When orthorhombic NiZrS2 (space group #62) is calculated with DFT-HSE06, the calculated minimum direct band gap is 0.64 eV, the calculated band gap in the presence of spin-orbit coupling is 0.53 eV and the calculated Eg^dir (with SOC) is 0.64 eV.
When monoclinic C16H14Cl2CuN4S2 (space group #14) is calculated with DFT-HSE06, the calculated minimum direct band gap is 3.14 eV.
We ran DFT-HSE06 on monoclinic Ag2HgGeTeS3 (space group #8) and found that its calculated minimum direct band gap is 0.88 eV, its calculated band gap in the presence of spin-orbit coupling is 0.80 eV and its calculated Eg^dir (with SOC) is 0.86 eV.
We ran r²SCAN+rVV10 on NbI3BrCl (space group P-1) and found that its calculated minimum direct band gap is 1.31 eV and its calculated band gap in the presence of spin-orbit coupling is 1.02 eV.
We ran DFT-HSE06 on monoclinic Ca3V2Si4O14 (space group #15) and found that its calculated minimum direct band gap is 3.17 eV.
When aleksite (PbBi2Te2S2) is calculated with DFT-HSE06, the calculated minimum direct band gap is 0.82 eV and the calculated band gap in the presence of spin-orbit coupling is 0.00 eV.
When monoclinic BaV2F7 (space group #14) is calculated with DFT-HSE06, the calculated minimum direct band gap is 1.00 eV.
We ran DFT-HSE06 on Ca3Si9B36C (space group R3m) and found that its calculated minimum direct band gap is 2.66 eV and its calculated band gap in the presence of spin-orbit coupling is 2.42 eV.